Calculated properties

With DFT (r2SCAN), we obtain for Zn2CuGaSe4 (zinc copper gallium selenide) [Pmm2, No. 25] a ΔE relative to the I-42m configuration of 39.95 meV per atom.
With DFT (PBEsol), we obtain for CdHg3S4 [Pmm2] a ΔE relative to the I-42m configuration of -0.391 meV per atom.
With DFT (r2SCAN), we obtain for SnCu3O4 (tin copper oxide) [Pmm2, No. 25] (remark: doubtful: it includes the strain energy of another functional's geometry) a ΔE relative to the I-42m configuration of 7.070 meV per atom.
Calculations on Rb2ZnGeSe4 [P4_2/mcm, No. 132] with DFT (PBEsol) yield a ΔE relative to the I-42m configuration of 113.4 meV per atom.
With DFT (LDA), we obtain for Cu2HgGeTe4 [Aem2, No. 39] (remark: doubtful: it includes the strain energy of another functional's geometry) a ΔE relative to the I-42m configuration of 48.95 meV per atom.
With PBE0-1/3, we obtain for Cu2CaGeTe4 [C2] (remark: doubtful: it includes the strain energy of another functional's geometry) a ΔE relative to the I-42m configuration of 62.32 meV per atom.
Calculations on Hg4SSeTe2 [C2, No. 5] with WC (remark: doubtful: it includes the strain energy of another functional's geometry) yield a ΔE relative to the I-42m configuration of -11.52 meV per atom.
With DFT (r2SCAN), we obtain for BeCu2SiS4 [Aem2, No. 39] a ΔE relative to the I-42m configuration of -19.51 meV per atom.
Calculations on PdSn3P4 [Amm2] with hybrid DFT (HSE06) (remark: doubtful: it includes the strain energy of another functional's geometry) yield a ΔE relative to the I-42m configuration of 63.52 meV per atom.
Calculations on Ag2ZnSnS4 (silver zinc tin sulfide) [Ama2, No. 40] with DFT (PBEsol) yield a ΔE relative to the I-42m configuration of 8.558 meV per atom.
With hybrid DFT (HSE06), we obtain for MgTl2HfTe4 (magnesium thallium hafnium telluride) [P4/nbm, No. 125] (remark: doubtful: it includes the strain energy of another functional's geometry) a ΔE relative to the I-42m configuration of 4.184 meV per atom.
Calculations on Rb2CdPbTe4 (rubidium cadmium lead telluride) [P4_2/mcm, No. 132] with PBEsol+D3(BJ) (remark: doubtful: it includes the strain energy of another functional's geometry) yield a ΔE relative to the I-42m configuration of 16.23 meV per atom.
Calculations on Li3AgI4 (lithium silver iodide) [Pmm2, No. 25] with MACE-MPA-0 (machine-learned potential) yield a ΔE relative to the I-42m configuration of 0.491 meV per atom.
Calculations on LiNaAl2Se4 (lithium sodium aluminum selenide) [Amm2, No. 38] with DFT (LDA) (remark: doubtful: it includes the strain energy of another functional's geometry) yield a ΔE relative to the I-42m configuration of 7.404 meV per atom.
With r2SCAN-L, we obtain for AgZn2GaS4 (silver zinc gallium sulfide) [Aem2, No. 39] (remark: doubtful: it includes the strain energy of another functional's geometry) a ΔE relative to the I-42m configuration of 22.23 meV per atom.
With PET-OMat-S (machine-learned potential), we obtain for In3AlSb4 [Pmm2] a ΔE relative to the I-42m configuration of 2.277 meV per atom.
With MS-B86bl, we obtain for Au2CuAlTe4 [Aem2] (remark: doubtful: it includes the strain energy of another functional's geometry) a ΔE relative to the I-42m configuration of 6.169 meV per atom.
Calculations on Ag2CuSbSe4 [Amm2] with DFT (r2SCAN) (remark: doubtful: it includes the strain energy of another functional's geometry) yield a ΔE relative to the I-42m configuration of 47.02 meV per atom.
Calculations on Na2InGaTe4 (sodium indium gallium telluride) [Pmm2, No. 25] with DFT (LDA) (remark: doubtful: it includes the strain energy of another functional's geometry) yield a ΔE relative to the I-42m configuration of 4.067 meV per atom.
With hybrid DFT (HSE06), we obtain for CuCd2ScTe4 [Ama2] a ΔE relative to the I-42m configuration of 7.578 meV per atom.
Calculations on MnFe3N4 (manganese iron nitride) [Pc, No. 7] with DFT (PBEsol) yield a ΔE relative to the I-42m configuration of -5.278 meV per atom.
With DFT (r2SCAN), we obtain for Mg2AgAlS4 (magnesium silver aluminum sulfide) [I-4, No. 82] a ΔE relative to the I-42m configuration of 15.01 meV per atom.
Calculations on Ag3BiSe4 [Pc] with WC (remark: doubtful: it includes the strain energy of another functional's geometry) yield a ΔE relative to the I-42m configuration of 17.27 meV per atom.
With WC, we obtain for ZnIn2SnSb4 (zinc indium tin antimonide) [Amm2, No. 38] (remark: doubtful: it includes the strain energy of another functional's geometry) a ΔE relative to the I-42m configuration of 9.523 meV per atom.
With MACE-MPA-0 (machine-learned potential), we obtain for Cu2TlAlSe4 (copper thallium aluminum selenide) [C2, No. 5] a ΔE relative to the I-42m configuration of -2.081 meV per atom.
With BLYP, we obtain for Cu2ZnGeTe4 [C2, No. 5] (remark: doubtful: it includes the strain energy of another functional's geometry) a ΔE relative to the I-42m configuration of -2.491 meV per atom.
With Stillinger-Weber (force field), we obtain for Hg2SeTe [P-4m2] a ΔE relative to the I-42m configuration of 0.524 meV per atom.
Calculations on MgIn2SnAs4 (magnesium indium tin arsenide) [P1, No. 1] with AM05 (remark: doubtful: it includes the strain energy of another functional's geometry) yield a ΔE relative to the I-42m configuration of 6.803 meV per atom.
With vdW-DF-cx, we obtain for Cd2SnGeAs4 [C2, No. 5] (remark: doubtful: it includes the strain energy of another functional's geometry) a ΔE relative to the I-42m configuration of -33.55 meV per atom.
With DFT (PBEsol), we obtain for MgCdHg2Se4 (magnesium cadmium mercury selenide) [Pmm2, No. 25] a ΔE relative to the I-42m configuration of -0.573 meV per atom.
Calculations on Ag3BiO4 [Aem2] with mBEEF (remark: doubtful: it includes the strain energy of another functional's geometry) yield a ΔE relative to the I-42m configuration of -43.68 meV per atom.
With BLYP, we obtain for BaAg2SnSe4 [P2] (remark: doubtful: it includes the strain energy of another functional's geometry) a ΔE relative to the I-42m configuration of 104.7 meV per atom.